Simulation summary

HSE06 run on interstitial H near the a-Al2O3/a-In3GaZn2O8 interface, 5.3 Å deep in the amorphous In3GaZn2O8 measured from interface #1, number of bonds: 1 to O for charge +1 e, 1 to In and 1 to Zn for charge -1 e (remark: one site in one model; one charge is only metastable; this method missed its lab check; includes rebonding) finished: mass-weighted distortion ΔQ (+1/-1) = 15.3 amu^½ Å
RPBE//r2SCAN+rVV10 run on otherwise H-covered 4H-SiC(0001) with bilayer steps, reaction H(g) + CH3* → CH4(g) (abstraction by a radical) at a surface C atom at a step's edge, a neighbouring C bears H, 2.62 nm² cell (remark: not checked against measurements) finished: reaction energy after desorption of the gaseous product, relative to the separated reactants = -1.87 eV